First-principles data

Crystal & Case & Functional & Remark & Result \\
\hline
the aqueous cleavage of the Ge-Si bond of Ge(SiH3)2(OH)-SiH3 (a cluster model of SiGe) by HF & 3 further explicit waters, etchant at 1 mol/L, direct path with no adduct & PBE0-D3(BJ)/SMD//B3LYP-D4 & this method missed its lab check; the change with temperature is unreliable; ωB97M-V's barriers for Ge and SiGe are far above those from measured etch rates & log10 of the Eyring rate per bond in s⁻¹ (80 °C, 1 mol/L of etchant) -11.7 \\
low-k OSG Si-O scission by F⁻(aq) with NH$_{4}$⁺(aq) (cluster model Si(OSiH$_{3}$)$_{2}$(CH$_{3}$)-OSiH$_{3}$) & 3 further explicit waters, etchant at 1 mol/L, its parts already together, associative path & LC-ωPBE-D3(BJ)/SMD//B3LYP-D4 & this method missed its lab check; the change with temperature is unreliable & log10 of the Eyring rate per bond in s⁻¹ (80 °C, 1 mol/L of preassociated etchant) -0.9 \\
aqueous Ge-O scission with HF as the etching species (Ge(OH)$_{3}$-OGeH$_{3}$ cluster for GeO$_{2}$) & 3 further explicit waters, etchant at 1 mol/L, associative path & ωB97M-V/C-PCM//B3LYP-D4 & this method missed its lab check; the change with temperature is unreliable & log10 of the Eyring rate per bond in s⁻¹ (80 °C, 1 mol/L of etchant) 3.8 \\
the aqueous cleavage of the Si-C bond of Si(OH)3-CH2SiH3 (a cluster model of SiC or SiCO) by acid hydrolysis with H3O⁺ & no further explicit waters, etchant at 1 mol/L, direct path with no adduct & ωB97M-V/C-PCM//B3LYP-D4 & this method missed its lab check; the change with temperature is unreliable; with so few waters the separated reactants lie too high, so the etchant seems too reactive & log10 of the Eyring rate per bond in s⁻¹ (80 °C, 1 mol/L of etchant) -4.4; log10 of the Eyring rate per bond in s⁻¹ (160 °C, 1 mol/L of etchant) -1.5 \\
aqueous cleavage of the Si-N bond of Si(OH)2-NH in the ring Si(OH)2NH(SiH2NH)3 (a cluster model of silicon nitride) by HF with H3O⁺ & 3 further explicit waters, etchant at 1 mol/L, its parts already together, associative path & ωB97M-V/C-PCM//B3LYP-D4 & this method missed its lab check; the change with temperature is unreliable; ωB97M-V's Si-N barriers are far below those from measured etch rates & log10 of the Eyring rate per bond in s⁻¹ (80 °C, 1 mol/L of preassociated etchant) 7.4 \\
aqueous cleavage of the Si-N bond of SiCl(OH)2-NHSiH3 (a cluster model of nitride with leftover Cl) by HF with H3O⁺ & 3 further explicit waters, etchant at 1 mol/L, its parts already together, associative path & ωB97M-V/C-PCM//B3LYP-D4 & this method missed its lab check; the change with temperature is unreliable; ωB97M-V's Si-N barriers are far below those from measured etch rates & log10 of the Eyring rate per bond in s⁻¹ (80 °C, 1 mol/L of preassociated etchant) 5.7 \\
oxidation of the Si–Ge bond in the SiGe cluster model SiF$_{3}$-GeH$_{3}$ by HO$_{2}$⁻ in water & 3 further explicit waters, etchant at 1 mol/L, multistep oxidation & LC-ωPBE-D3(BJ)/SMD//B3LYP-D4 & this method missed its lab check; the change with temperature is unreliable; ωB97M-V's barriers for Ge and SiGe are far above those from measured etch rates & log10 of the Eyring rate per bond in s⁻¹ (80 °C, 1 mol/L of etchant) 3.6 \\
the aqueous cleavage of the Si-O bond of Si(OH)2-O in the ring Si(OH)2O(Si(OH)2O)3 (a cluster model of SiO2) by HF & 3 further explicit waters, etchant at 1 mol/L, associative path & ωB97M-V/C-PCM//B3LYP-D4 & this method missed its lab check; the change with temperature is unreliable & log10 of the Eyring rate per bond in s⁻¹ (80 °C, 1 mol/L of etchant) 1.8 \\
the aqueous cleavage of the Ga-O bond of Ga(OH)2(H2O)-OZn(OH)(H2O)2 (a cluster model of an oxide of In, Ga, Zn or Sn, such as IGZO or ITO) by HF with H3O⁺ & 3 further explicit waters, etchant at 1 mol/L, its parts already together, a path on which the metal first binds the new group & LC-ωPBE-D3(BJ)/SMD//B3LYP-D4 & this method missed its lab check; the change with temperature is unreliable; the metal has fewer neighbors than in many solids, so may react far more easily than its film; the metal may hold too few waters; ωB97M-V's barriers on metals are below measured ones; forms with a further bridge, which can be much lower, were left out & log10 of the Eyring rate per bond in s⁻¹ (80 °C, 1 mol/L of preassociated etchant) 3.5 \\
aqueous hydrolysis of the silicon–nitrogen bond by H2O in silicon nitride modeled as the Si(OH)$_{2}$F-NHSiH$_{3}$ cluster & 3 further explicit waters, in pure water, associative path & DLPNO-CCSD(T)/CBS//B3LYP-D4 plus ωB97M-V/SMD solvation & this method missed its lab check; the change with temperature is unreliable; ωB97M-V's Si-N barriers are far below those from measured etch rates & log10 of the Eyring rate per bond in s⁻¹ (80 °C, in pure water) 0.9; log10 of the Eyring rate per bond in s⁻¹ (160 °C, in pure water) 1.3 \\
the aqueous oxidation of the Ge-Si bond of Ge(SiH3)2F-SiH3 (a cluster model of SiGe) by H2O2 & 3 further explicit waters, etchant at 1 mol/L, multistep oxidation & LC-ωPBE-D3(BJ)/SMD//B3LYP-D4 & this method missed its lab check; the change with temperature is unreliable; ωB97M-V's barriers for Ge and SiGe are far above those from measured etch rates & log10 of the Eyring rate per bond in s⁻¹ (80 °C, 1 mol/L of etchant) -7.0 \\
HF$_{2}$⁻-mediated Si–O bond scission in the SiO$_{2}$ model cluster SiF$_{3}$-OSi(OH)$_{3}$ in water & 3 further explicit waters, etchant at 1 mol/L, associative path & PBE0-D3(BJ)/SMD//B3LYP-D4 & this method missed its lab check; the change with temperature is unreliable & log10 of the Eyring rate per bond in s⁻¹ (80 °C, 1 mol/L of etchant) 7.8 \\
aqueous acid attack by H$_{3}$O⁺ on cluster-modeled SnO$_{2}$ (Sn(OH)$_{3}$-OSn(OH)$_{3}$) with hydrolytic Sn-O bond rupture & 6 further explicit waters, etchant at 1 mol/L, hydrolysis & ωB97M-V/C-PCM//B3LYP-D4 & this method missed its lab check; the change with temperature is unreliable; the metal has fewer neighbors than in many solids, so may react far more easily than its film; the metal may hold too few waters; ωB97M-V's barriers on metals are below measured ones; forms with a further bridge, which can be much lower, were left out & log10 of the Eyring rate per bond in s⁻¹ (80 °C, 1 mol/L of etchant) 5.5; log10 of the Eyring rate per bond in s⁻¹ (160 °C, 1 mol/L of etchant) 6.9 \\
attack of water on silicon (modeled by the SiH(SiH$_{3}$)$_{2}$-H cluster), aided by NH$_{3}$(aq), with rupture of the Si–H bond & 3 further explicit waters, etchant at 1 mol/L, associative path & LC-ωPBE-D3(BJ)/SMD//B3LYP-D4 & this method missed its lab check; the change with temperature is unreliable & log10 of the Eyring rate per bond in s⁻¹ (80 °C, 1 mol/L of etchant) -2.1 \\
aqueous Si-O scission with HF as the etching species (Si(OH)$_{3}$-OSi(OH)$_{3}$ cluster for SiO$_{2}$) & 3 further explicit waters, etchant at 1 mol/L, associative path & PBE0-D3(BJ)/SMD//B3LYP-D4 & this method missed its lab check; the change with temperature is unreliable & log10 of the Eyring rate per bond in s⁻¹ (80 °C, 1 mol/L of etchant) 3.0 \\
aqueous hydrolysis of the silicon–nitrogen bond by H2O in silicon nitride modeled as the Si(OH)$_{3}$-NH$_{2}$ cluster & 2 further explicit waters, in pure water, associative path & DLPNO-CCSD(T)/CBS//B3LYP-D4 plus ωB97M-V/SMD solvation & this method missed its lab check; the change with temperature is unreliable; ωB97M-V's Si-N barriers are far below those from measured etch rates & log10 of the Eyring rate per bond in s⁻¹ (80 °C, in pure water) 1.3; log10 of the Eyring rate per bond in s⁻¹ (160 °C, in pure water) 1.7 \\